formula  symmetry  system  theory  remark  result  lab value
matlockite-type BaFI  P4/nmm  -2.25% uniaxial strain along [110], other dimensions held  DFT-PBEsol  -  computed lowest direct bandgap 3.626 eV  -
InGaAl2N4  P-42m  ε_biax = +4.5% in the (100) plane, all other strains zero  HSE06@PBE  -  computed lowest direct bandgap 2.538 eV  -
Au  -  -  PW91  -  DOS near E_F (about ±0.2 eV) 0.282 states/eV per atom; mean carrier speed at the Fermi energy 13.71 10⁵ m/s; direction-averaged Drude plasma frequency 8.897 eV; ρ × λ (directional average) 8.638 10⁻¹⁶ Ω m²  plasma energy 8.83 eV (optical constants)
HfZr4TiN6  Pm  -  MACE-MPA-0 (machine-learned potential)  -  mean atomic volume 11.7 Å³/atom  -
antiperovskite Sc3SnC  -  -  PET-MAD-S 1.6 (machine-learned potential)  -  mean atomic volume 18.5 Å³/atom  -
GdCoAgB2  I-4m2  -  DFT-r2SCAN  -  net magnetization 1.70 μB per atom  -
CaCeZr2O7  Imma  (100) in-plane biaxial strain of +1.5%  DFT-PBE  -  energy relative to the unstrained structure 4.928 meV per atom; avg. in-plane stress (+ = tension) 4.065 GPa  -
InGaNAs  P3m1  -  DFT (LDA)  doubtful  mean carrier speed at the Fermi energy 4.908 10⁵ m/s  -
Ga3AlN4  Pmc2_1  uniaxial [100] strain of -3%  GFN1-xTB (tight binding)  -  mean atomic volume 12.6 Å³/atom  -
NaYIr5Au5  Cmm2  -  DFT-r2SCAN  -  DOS near E_F (about ±0.4 eV) 0.633 states/eV per atom  -
LaYAl2O6  R32  uniaxial [11-20] strain of +1.2%  DFT (LDA)  doubtful: the cells may differ in a second way, such as a distortion that only some of them made, so their differences needn't come from the stated change  hole conductivity effective mass (directional harmonic mean) 1.030 m_e  -
κ-Al2O3  -  -  PBE+D3  doubtful: it includes the strain energy of another functional's geometry  formation energy per atom -3.06 eV atom⁻¹  formation enthalpy -1666.5 kJ/mol, or -3.4544 eV/atom (κ, 298 K)